Calculated properties

## NaAlCrF<sub>6</sub> in P-42<sub>1</sub>m, #113
r²SCAN+U results
volume: 12.2 Å³/atom